Calculated properties

1. a-Ga-Zn-O (cation ratio Ga:Zn = 1:5), O atom (bonded to 1 Ga and 2 Zn; to 1 Ga and 3 Zn without the defect; 2.87 Å from the defect) at an O vacancy (charge 0; the missing O was bonded to 1 Ga and 2 Zn; nearest metals Zn at 1.6 Å, Zn at 1.6 Å, Ga at 1.6 Å, Zn at 3.2 Å and Zn at 3.4 Å): HSE06 on r2SCAN geometries (remark: such values missed their lab check; a learned potential made the glass; the sign means little, as η is near 1) quadrupole coupling C_Q of ¹⁷O 4.74 MHz
2. monoclinic HfO2 (space group P21/c), Al on Hf's site next to interstitial Li, charge +1, spin 1/2, about C1 symmetry, nucleus: O with 3 Hf at 2.05 to 2.12 Å, 4.93 Å from the atom with the most spin: HSE06 isotropic ¹⁷O hyperfine coupling a -2.69 MHz, axial ¹⁷O hyperfine coupling b (A∥ = a + 2b) -2.38 MHz, net spin on the atom (in its Voronoi cell) 0.013 electrons, net p spin on the atom (in its PAW sphere) 0.011 electrons
3. AlN (space group P63mc), interstitial N at the ⟨a+c⟩ mixed TD, 1/3⟨11-23⟩(1-100) slip system, dislocation line along [0001], lowest-energy core configuration found, 1 defect per 10.0 Å of dislocation length: HSE06 on r2SCAN geometries (remark: the same calculation in r2SCAN missed its lab check in Si; the core shifts or is rebuilt, so it depends on the defects' spacing; may not be converged with the cell's size) binding energy to the dislocation (positive if they attract, Fermi level 1.35 eV above the valence band) 4.09 eV, binding energy to the dislocation (positive if they attract, Fermi level 4.15 eV above the valence band) 5.24 eV
4. a-In-Ga-O (cation ratio In:Ga = 2:1), O atom (bonded to 2 In and 1 Ga; 3.08 Å from the defect) at an O vacancy (charge +2; the missing O was bonded to 2 In and 1 Ga; nearest metals In at 2.0 Å, In at 2.1 Å, Ga at 2.4 Å, In at 2.9 Å and Ga at 3.4 Å): r2SCAN (remark: such values missed their lab check; a learned potential made the glass; includes a lasting rearrangement of the glass) quadrupole coupling C_Q of ¹⁷O 5.92 MHz, field-gradient asymmetry η 0.45
5. As2Se3 in non-crystalline form, reaction As-As + HCl → As-Cl + H-As of one molecule with one As-As bond, at one 2.48 Å bond picked as typical, with the attacked As bonded to 2 Se and 1 As, and the leaving As to 2 Se and 1 As at angles of 97° and 102° to the bond, with the molecule beside it, before it reacts: r2SCAN+rVV10 (remark: a learned potential made the glass) Bader charge of the attacked As 0.36 e, Bader charge of the leaving As 0.36 e, Bader charge of the molecule's Cl -0.44 e, Bader charge of the transferred H 0.32 e
6. amorphous Ga-Zn oxide (Ga:Zn = 2:1), Zn atom (bonded to 4 O at 1.88 to 2.03 Å), defect-free, quenched sample 6: r2SCAN (remark: such values missed their lab check; a learned potential made the glass) quadrupole coupling C_Q of ⁶⁷Zn -23.1 MHz, field-gradient asymmetry η 0.30
7. a-In-Zn-O (cation ratio In:Zn = 1:2), Zn atom (bonded to 4 O; 3.14 Å from the defect) at an O vacancy holding one H (charge +1; as H on metal; the missing O was bonded to 3 Zn; nearest metals Zn at 1.7 Å, Zn at 1.8 Å, Zn at 2.7 Å, Zn at 2.9 Å and Zn at 3.2 Å): LAK on r2SCAN geometries (remark: such values missed their lab check; a learned potential made the glass) quadrupole coupling C_Q of ⁶⁷Zn 28.1 MHz
8. isolated GaN(0001) slab of 6 cation planes built from the P6_3mc wurtzite phase, 2×2 periodicity, ion pairs adsorbed at 4 per 35 Å², NH2⁻ on the positive side and H⁺ on the negative side: r2SCAN+rVV10 (remark: not checked against measurements) spacing between cation layers 1 and 2 (counted from the polarization's positive face) 2.603 Å, spacing between cation layers 2 and 3 (counted from the polarization's positive face) 2.607 Å, spacing between cation layers 3 and 4 (counted from the polarization's positive face) 2.607 Å, spacing between cation layers 4 and 5 (counted from the polarization's positive face) 2.608 Å, spacing between cation layers 5 and 6 (counted from the polarization's positive face) 2.614 Å
9. gaseous BH2(OiPr), name: isopropoxyborane: binary-encounter-Bethe (BEB) theory on G0W0 levels//ωB97X-D3(BJ) (remark: this method missed its lab check) peak total electron-impact ionization cross section 12.6 Å²
10. Ga2O3 in non-crystalline form, one Kr atom, min.-energy site, 1 cell, d(center–nearest atom) = 2.22 Å in pristine glass, min. contact d(Kr···O) = 2.75 Å: r2SCAN+rVV10 (remark: not checked against measurements; a learned potential made the glass) solution energy (from the free gas, negative if bound) 1.49 eV, zero-point correction to the solution energy 0.03 eV
11. the aqueous cleavage of the B-N bond of B(NH2)2-NHB(NH2)2 (a cluster model of boron nitride) by HF, 3 further explicit waters, etchant at 1 mol/L, associative path: r2SCAN-D4/SMD//B3LYP-D4 (remark: this method missed its lab check) Gibbs energy of the reactant complex relative to the separated reactants (25 °C) 0.0 kJ/mol, Gibbs energy of the first transition state relative to the separated reactants (B-F forms, 25 °C) 31.3 kJ/mol, Gibbs energy of the first intermediate relative to the separated reactants (adduct, 25 °C) -16.3 kJ/mol, Gibbs energy of the second intermediate relative to the separated reactants (adduct, 25 °C) 19.2 kJ/mol, Gibbs energy of the third intermediate relative to the separated reactants (adduct, 25 °C) 4.4 kJ/mol, Gibbs energy of the fourth transition state relative to the separated reactants (B-N breaks, 25 °C) 23.5 kJ/mol
12. bare InAs(110) surface, Cl atom (in Cl3Hf; bonded to Hf; Cl-Hf 2.29 Å) of the adsorbed product of the step HfCl4 → HfCl3* + Cl*, at a coverage of 0.64/nm²: r2SCAN+rVV10 (remark: the product may have lower forms) height above the adsorbate-free surface's top heavy atom 3.5 Å
13. hydroxylated (1-102) surface of α-Al2O3 with OH coverages of 4.1 nm⁻² (terminal) and 4.1 nm⁻² (bridging), Al atom (in C2H6Al; bonded to 2 C, and to 2 O of the surface) of reacted AlMe3 (split into C2H6Al (on Al and O) and CH3 (on Al)), at a coverage of 0.82/nm²: HSE06 ΔSCF on r2SCAN+rVV10 geometries (remark: its lab check passed, but had no case like this; other products may be lower) core-level Al 2p3/2 binding-energy shift (relative to the substrate's own line) 0.15 eV
14. reactant complex of the gas-phase oxidative addition Pt(CH3)2(cod) + HBr → PtH(CH3)2(cod)Br, singlet; cod: 1,5-cyclooctadiene: ωB97M-V//ωB97X-D3(BJ) (remark: not checked against measurements) enthalpy at 298 K relative to the separated reactants -28.6 kJ/mol
15. a 4-atom Re cluster on bare β-Mo2N(001): PBEsol (remark: the same calculation in r2SCAN+rVV10 missed its lab check; reactions weren't searched for, so a lower one may exist) energy of a form that breaks surface bonds, relative to the lowest intact form -1.84 eV
16. diamond cubic Si (space group Fd-3m), substitutional Al complexed with substitutional In (Al_Si–In_Si), spin-polarized, total moment 0 μB at charge state 0 and 1 μB at charge state -1: DD-r2SCAN + one-dimensional multiphonon theory with HSE06 coupling (remark: from an extrapolated curve; such values missed their lab check badly, and real capture can be far faster) direct multiphonon capture cross-section at 300 K (electron capture at charge 0) 3.5e-18 cm²
17. Ge(110), with one H on each top Ge atom, etch step (*Ge)GeF3 + F(g) → *Ge• + GeF4(g) (F• breaking the last Ge-Ge back bond; once the site has reacted with 2 HF), 1.36 nm² cell: r2SCAN+rVV10 zero-point correction to the reaction energy (from the separated reactants to the separated products) 0.05 eV
18. tin-doped AlAs (F-43m) with a dopant concentration of 6.8×10²⁰ atoms/cm³ (3.12% of the aluminum replaced), neutral dopants in a periodic supercell, undoped r2SCAN lattice parameters, without SOC: HSE06 on r2SCAN geometries (remark: not checked against measurements; a negative gap means that bands overlap; its carriers are neither clearly free nor bound) calculated gap between the doped cell's filled and empty bands (at the sampled k-points) -0.302 eV
19. CoSi2 thermal ALD on Co/Si-terminated CoSi2(110) using sequential pulses of CoCl2(TMEDA), SiHCl3 and H2, doses: 10 Pa for 2 s then 100 Pa for 10 s then 100 Pa for 10 s, with 5 s purges, tmeda: tetramethylethylenediamine: a mean-field microkinetic model on optB88-vdW//rev-vdW-DF2 (worse than guessing on published processes) (remark: this model missed its lab check; growth from the precursor alone may be false; the model has no sink for the precursor's carbon, so any that stays limits growth; some by-products' volatility is assumed; no growth of CoSi2; that may be false, as this functional puts deposition too far uphill) net Co growth per cycle (100 °C) 0.15 atoms/nm², net Si growth per cycle (100 °C) 0.15 atoms/nm²
20. F/SiO2(0001) (α-quartz, F coverage 9.7 nm⁻²), etch step (*O)2SiF2 + HF(g) + NH3(g) → (*O)SiF3 + *OH + NH3(g) (HF breaking the Si-O back bond, with NH3 as the proton's relay), in-plane cell area of 1.44 nm²: transition-state theory on rev-vdW-DF2//r2SCAN+rVV10 (remark: r2SCAN+rVV10 missed its lab check on barriers; a barrierless path may exist; a higher saddle may lie on the way; the products lie above the transition state; the saddle covers only a later part of the step) log10 of the rate constant of crossing the barrier in s⁻¹ (from the start of the path, 25 °C) 10.9, log10 of the rate constant of crossing the barrier in s⁻¹ (from the start of the path, 250 °C) 11.7, log10 of the rate constant of crossing the barrier in s⁻¹ (from the start of the path, 600 °C) 12.2
21. interstitial hydrogen near the interface between amorphous SiO2 and monolayer MoS2, 0.4 Å into the monolayer MoS2 from interface 2, bonded to 1 O at charge +1, bonded to 1 S at charge -1, Fermi level at the VBM of monolayer MoS2, against H2 molecules: HSE06+D3(BJ) (remark: one site in one model; not checked against measurements) formation energy (charge 0) 1.45 eV, formation energy (charge -1) 3.26 eV
22. Sn-O bond-breaking step in wet etching of a tin-oxo resist by aqueous HCl (cluster model Sn(CH3)2(OH)-OSn(OH)2CH3), extra explicit H2O: 3, etchant: 1 mol/L, preassociated, pathway: metal binds incoming ligand first: B3LYP-D4/C-PCM (remark: this method missed its lab check; the vibrations don't confirm a saddle; a lower path may exist; the metal has fewer neighbors than in many solids, so may react far more easily than its film; the metal may hold too few waters; ωB97M-V's barriers on metals are below measured ones; forms with a further bridge, which can be much lower, were left out) Gibbs energy rise at 25 °C (between the two points that set ωB97M-V's barrier) 23.2 kJ/mol
23. gaseous SrMe2, name: dimethylstrontium: binary-encounter-Bethe (BEB) theory on G0W0 levels//ωB97X-D3(BJ) (remark: not checked against measurements) total electron-impact ionization cross section at 8 eV 0.349 Å², total electron-impact ionization cross section at 10 eV 1.61 Å², total electron-impact ionization cross section at 12 eV 2.73 Å², total electron-impact ionization cross section at 15 eV 5.18 Å², total electron-impact ionization cross section at 20 eV 8.17 Å², total electron-impact ionization cross section at 30 eV 11.6 Å²
24. Ta4N5 (space group I4/m), F interstitial defect (F_i), P_F2 = 1 bar, solid solution only, compounds not considered: RPBE on rescaled r2SCAN geometries (remark: not checked against measurements) log10 of the solubility in F atoms per host atom (100 °C) -15.6, log10 of the solubility in F atoms per host atom (400 °C) -10.6, log10 of the solubility in F atoms per host atom (800 °C) -8.3